r²SCAN gives an O atom (bonded to 2 In and 1 Zn; 2.82 Å from the defect) at an O vacancy holding two H (charge +2; as one H on metal and a hydroxyl; the missing O was bonded to 1 In, 1 Ga and 1 Zn; nearest metals Ga at 1.6 Å, Zn at 2.0 Å, Zn at 3.0 Å, In at 3.0 Å and In at 3.6 Å) in a-InGaZnO4 at a low density of 5.24 g/cm³ (remark: not checked against measurements; a learned potential made the glass; without the cell's charged background, about 0.2 eV higher per unit of positive charge; with the core hole its sign may differ) an initial-state O 1s core-level shift (CLS) from the mean O binding energy in the defect-free film of 0.52 eV and an initial-state O 1s core-level binding energy shift relative to the same atom in the defect-free structure of 0.50 eV.
r²SCAN gives an O atom (bonded to 3 In and 1 Ga; to 2 In and 1 Ga without the defect; 3.63 Å from the defect) at interstitial H (charge -1; as a hydroxyl; nearest metals Ga at 2.5 Å, Ga at 2.5 Å, Ga at 2.5 Å, In at 2.5 Å and Ga at 3.1 Å) in amorphous InGaO_x (In/Ga = 1/1) (remark: not checked against measurements; a learned potential made the glass; metals trap two of the electrons, and in HSE06 such forms are almost never as stable as charge +1; includes a lasting rearrangement of the glass; without the cell's charged background, about 0.2 eV higher per unit of positive charge; with the core hole its sign may differ) an initial-state O 1s core-level shift (CLS) from the mean O binding energy in the defect-free film of 0.10 eV and an initial-state O 1s core-level binding energy shift relative to the same atom in the defect-free structure of 0.54 eV.